DFT results

| compound | case | theory | remark | result |
|---|---|---|---|---|
| P on Se's site beside P on Se's site in the same plane in free-standing monolayer 2H-WSe2 | - | HSE | depends on the cell's size; such values missed their lab check | donor level (1+/0) above E_v -0.27 eV; donor level (1+/0) below E_c 2.34 eV; vacuum-aligned ε(+1/0) -5.74 eV |
| amorphous indium gallium oxide with an atomic In:Ga ratio of 1:5 | 10 O atoms (those within 4 Å of the defect) at an O vacancy (charge +2; the missing O was bonded to 3 Ga; nearest metals Ga at 1.6 Å, Ga at 2.4 Å, Ga at 3.1 Å, In at 3.3 Å and Ga at 3.6 Å) | r²SCAN | not checked against measurements; a learned potential made the glass; includes a lasting rearrangement of the glass; without the cell's charged background, about 0.2 eV higher per unit of positive charge | mean O 1s binding energy shift in the initial-state approximation, relative to the same atoms without the defect -0.03 eV |
| amorphous HfO2 with 6.7 OH/nm² | band of the O-H stretch of hydrogen-bonded OH bonded to two Hf (the lower in wavenumber of 2 such; one mode per cell) at the reacting site after the step O-H* + O-HfCl3* → (O)2HfCl2* + HCl (earlier: HfCl4 binds at O-H and loses Cl as HCl), cell area 1.2 nm² | GGA-PBEsol | such values missed their lab check in r2SCAN+rVV10; one small patch, and a learned potential made the glass; the product may have lower forms | ω_harm 3389 cm⁻¹ |
| V_N near the Al2O3/Al0.25Ga0.75N(0001) interface | 6.1 Å into Al0.25Ga0.75N from interface 2, N-face Al0.25Ga0.75N (000-1) / Al2O3, mixed 1 Al, 3 Ga coordination | HSE | one site in one model; this method missed its lab check | Fermi-contact term A_iso for Ga-69, atom of highest spin density, q = +2 83.7 MHz |
| zinc-blende BN | nitrogen vacancy complexed with sulfur at the nitrogen position (V_N–S_N), charge +1, spin 1/2, about Cs symmetry, nucleus: S with 4 B at 1.79 to 1.87 Å, part of the defect, 2.95 Å from the atom with the most spin | HSE | a lower, rearranged state exists; the isotropic part lacks core polarization | sulfur-33 hyperfine interaction principal value closest to zero 6.60 MHz; sulfur-33 hyperfine interaction principal value of second-largest magnitude 6.96 MHz; largest-magnitude principal value of the ³³S hyperfine tensor 13.1 MHz |
| zinc-blende ZnS | interstitial hydrogen atom complexed with aluminum at the zinc position (H_i–Al_Zn), charge 0, C3v symmetry, local vibrational mode: the 3rd highest of 5, 2-fold degenerate | PBEsol at r²SCAN's lattice | - | harmonic frequency calculated in the 64-atom host supercell with one k-point 406 cm⁻¹ |
| wurtzite ZnO with 2.08% of the anions replaced by S | Zn48O47S cell relaxed to zero stress, P reversal in 48 f.u., lowest-energy path obtained with no constraints imposed | HSE06 on r²SCAN+rVV10 geometries | - | calculated band gap E_g (at the transition state) 2.51 eV |
| CuCl(110) | ligand transfer Cl* + Zn(CH3)2 → CH3* + ZnCl(CH3), which hands CH3 to a top Cu atom (originally bonded to 3 Cl), 1.60 nm² cell | HSE06-D3(BJ)//r²SCAN+rVV10 | r2SCAN+rVV10 missed its lab check on barriers; a lower path may exist; the product has a lower form; the whole slab distorted, so it may not be the real surface | largest cumulative energy rise from any state to a later one on the reaction and desorption pathway 1.72 eV |
| dissociation of adsorbed C2H5 into C2H4* and H* on Si-terminated Mo5Si3(110) | - | r²SCAN+rVV10//rev-vdW-DF2 | not checked against measurements | reaction energy for separately adsorbed reactants and products -0.42 eV |
| 2H-MoS2 (space group P63/mmc) with C replacing 2.08% of the S atoms (7.7×10²⁰ cm⁻³) | layered bulk, periodic dopants (q = 0), undoped r2SCAN+rVV10 cell, w/o SOC | HSE06 on r²SCAN+rVV10 geometries | not checked against measurements | energy shift on doping of the lowest component of the split conduction band minimum 0.029 eV; spectral weight of the lowest level of the split conduction band edge 64 %; change in energy on doping of the second-lowest level arising from the conduction band edge splitting 0.102 eV; unfolded spectral weight of the second-lowest component of the split conduction band minimum 18 %; doping-induced shift of the third-lowest CBM sublevel 0.342 eV; weight of the third-lowest level split from the CBM 8 % |
| amorphous gallium zinc oxide with an atomic Ga:Zn ratio of 1:1 | O atom (neighbours Zn at 1.90 Å (which has 4 O), Zn at 1.91 Å (4 O), Zn at 1.93 Å (4 O)), melt-quench model no. 6, without defects, 1 eV smearing, energy calibration from the experimental ZnO peak position | r²SCAN with half a core hole | such values missed their lab check; a learned potential made the glass | X-ray absorption peak energy E_p (O K edge, 5th of 5 peaks) 545.8 eV |
| aqueous-phase reaction Si(CH2CH2CF3)(OH)2-OSiH3 + HF + H3O⁺ breaking the Si-O bond (cluster model of a low-k film or silane monolayer) | 3 additional explicit water molecules, 1 M preassociated etchant, associative pathway | r²SCAN-D4/SMD//B3LYP-D4 | this method missed its lab check | TS4 Gibbs energy ΔG referenced to the separate reactants at 25 °C (Si–O bond rupture) 49.9 kJ mol⁻¹; Gibbs energy ΔG of the post-reactive complex relative to the reactants at infinite separation (25 °C) 17.8 kJ mol⁻¹ |